Computed values

Sn4S3Se (Imm2), Sn-site Sb (Sb_{Sn}) (next to 5 S), 1 in 12 by rev-vdW-DF2 -> computed gap between filled and empty levels 0.000 eV
hexagonal-diamond Ge, neutral Cu interstitial (Cu_{i}), 48-atom cell by r²SCAN -> computed gap between filled and empty levels 0.000 eV
HfTi3AlN3 (P-3m1) by r²SCAN -> computed gap between filled and empty levels 0.000 eV
ScPdSb (Imm2), neutral vacancy on the Sb sublattice (V_{Sb}), under +0.75% of biaxial strain in the (110) plane (on the ordered crystal's own axes), 24-atom cell by revTPSS -> computed gap between filled and empty levels 0.000 eV
CrSiTe3 (R-3), Si-site Bi (Bi_{Si}), 1 in 6 by HSE (remark: doubtful: the moment doesn't fit the electron count, so bands are partly filled on this k-mesh) -> computed gap between filled and empty levels 0.000 eV, net spin moment of the cell 17.5 μB, largest spin moment on one atom 3.422 μB
SnPbTe2 (P4/nmm), neutral Pb-on-Te antisite defect (Pb_{Te}) (next to 5 Pb and 1 Sn), 32-atom cell by GGA-PBEsol -> computed gap between filled and empty levels 0.000 eV
MgMnO2 (C2/m), Mn-site Cr (Cr_{Mn}), 1 in 8 by HSE -> computed gap between filled and empty levels 1.654 eV, net spin moment of the cell 1 μB, largest spin moment on one atom 4.533 μB
WMo3Te8 (Pmm2), neutral Mo vacancy (site 2 of 3), 24-atom cell by r²SCAN+rVV10 (remark: doubtful: the moment doesn't fit the electron count, so bands are partly filled on this k-mesh) -> computed gap between filled and empty levels 0.000 eV
ReSTe (I-4m2), neutral H interstitial, 24-atom cell by MS2 -> computed gap between filled and empty levels 0.000 eV
Sc2InAlO6 (R3), Al-site Pb (Pb_{Al}), 1 in 4 by HSE -> computed gap between filled and empty levels 1.106 eV, net spin moment of the cell 1 μB, largest spin moment on one atom 0.153 μB
HfGeO4 (Cmmm), O-site N (N_{O}) (next to 1 Ge and 2 Hf), 25% N by GGA-PBE -> computed gap between filled and empty levels 0.000 eV
SnSiC2 (P3m1), neutral vacancy on the Sn sublattice (V_{Sn}) (site 2 of 3), 36-atom cell by GGA-PBEsol (remark: doubtful: the moment doesn't fit the electron count, so bands are partly filled on this k-mesh) -> computed gap between filled and empty levels 0.000 eV
nitratine (NaNO3) (R-3c), Cl substituting for O, 4.17% Cl by HSE06@PBE -> computed gap between filled and empty levels 2.615 eV, net spin moment of the cell 1 μB, largest spin moment on one atom 0.178 μB
CdHgSeTe (P3m1), Cd-site In (In_{Cd}), 1 in 9 by AM05 -> computed gap between filled and empty levels 0.000 eV
Ge3Si (P2/m), P substituting for Ge (next to 3 Ge and 1 Si), 1 in 24 by GFN1-xTB (tight binding) -> computed gap between filled and empty levels 0.000 eV
TiS2, two-dimensional (2D) nanosheet by DFT-LDA -> computed gap between filled and empty levels 0.000 eV
Sn4Ge9Si3 (P3m1) by GGA-PBEsol -> computed gap between filled and empty levels 0.000 eV
SnSi5Ge6 (P-4m2), Si-site Al (Al_{Si}) (site 3 of 3), 10% Al by GGA-PBE -> computed gap between filled and empty levels 0.000 eV
Se (P3121), substitutional Sb dopant (Sb_{Se}), 11.1% Sb by LDA (VWN) -> computed gap between filled and empty levels 0.000 eV
In2Ga3Sb5 (Cm), In-site Mg (Mg_{In}) (site 2 of 2), 1 in 6 by GGA-PBE -> computed gap between filled and empty levels 0.000 eV
PdTe2 (Pa-3), neutral Pd-on-Te antisite defect (Pd_{Te}), 24-atom cell by GGA-PBE (remark: doubtful) -> computed gap between filled and empty levels 0.000 eV
In3Ga2Sb2As3 (Cm), neutral In-on-Ga antisite (next to 1 As and 3 Sb), 30-atom cell by GGA-PBE -> computed gap between filled and empty levels 0.000 eV
In4AlP3As2 (Cm), neutral vacancy on the P sublattice (V_{P}) (next to 1 Al and 3 In), 30-atom cell by r²SCANh+D4 (remark: doubtful: the step to a band edge, which was taken from another method's bands, may not hold here) -> computed gap between filled and empty levels 0.000 eV
Ta2O5 (C2/m), O-site P (P_{O}) (site 1 of 3), 5% P by PBE0@PBE -> computed gap between filled and empty levels 2.196 eV, net spin moment of the cell 1 μB, largest spin moment on one atom 0.287 μB